Simulation summary

monoclinic GaTaMo2Te3 (P2_1/m, #11) | r2SCAN+rVV10 | bulk modulus: 35 GPa
triclinic Cd3SnTe5 (P1, #1) | r2SCAN+rVV10 | bulk modulus: 29 GPa
trigonal V6C5 (P3_112, #151) | r²SCAN | bulk modulus: 251 GPa
GdCuGe24Si32P5H (P1) | r²SCAN | bulk modulus: 79 GPa
orthorhombic Ca4Cu3Ga (Amm2, #38) | GGA-PBEsol | bulk modulus: 40 GPa
CsPt2GaSe6 (P2/m) | r2SCAN+rVV10 | bulk modulus: 24 GPa
Cu6Ge5O14(BO3)F (P1) | r2SCAN+U | bulk modulus: 62 GPa
monoclinic BeNi7Se15S (Cm, #8) | r²SCAN | bulk modulus: 77 GPa
triclinic Zn2Ti3O8 (P-1, #2) | r²SCAN | bulk modulus: 198 GPa
orthorhombic K2ZnTe2 (Ibam, #72) | r2SCAN+rVV10 | bulk modulus: 21 GPa
monoclinic Ba2PdPt (P2_1/m, #11) | r²SCAN | bulk modulus: 40 GPa
hexagonal Na2Sr3LaCuZn4Si5 (P6_3mc, #186) | r2SCAN+rVV10 | bulk modulus: 50 GPa
orthorhombic Y3Cu2Al9 (Immm, #71) | r²SCAN | bulk modulus: 89 GPa
cubic aluminum vanadate (AlVO4) (I-43d, #220) | r²SCAN | bulk modulus: 56 GPa
K3Er2IrS6 (C2/m) | r²SCAN | bulk modulus: 53 GPa
monoclinic SbB3O6 (Cc, #9) | r²SCAN | bulk modulus: 11 GPa